bare TiN(100) versus amorphous SiO2 with 4.1 OH per nm², initial uptake of MoOF4 after the inhibitor butanethiol (100 Pa; a layer with a one-molecule gap in each cell wherever it stays), precursor at 10 Pa | transition-state theory on rev-vdW-DF2//r²SCAN+rVV10 (no better than guessing on published processes) (remark: this method missed its lab check on sticking probabilities; first steps on ideal surfaces, not a film's selectivity; one patch of a glass that a learned potential made; the limits are for a further step that takes 1 s or no time; the slab has a lower form; this approach missed its lab check on selectivity; uptake on TiN(100) is rough) | lower limit of lg(r_TiN(100)/r_SiO2) at 250 °C: -2.7 | lower limit of lg(r_TiN(100)/r_SiO2) at 400 °C: -5.1 | lower limit of lg(r_TiN(100)/r_SiO2) at 550 °C: -6.6 | upper bound of the log10 uptake-rate ratio of TiN(100) to SiO2 at 250 °C: 0.2 | upper bound of the log10 uptake-rate ratio of TiN(100) to SiO2 at 400 °C: 0.4 | upper bound of the log10 uptake-rate ratio of TiN(100) to SiO2 at 550 °C: 0.5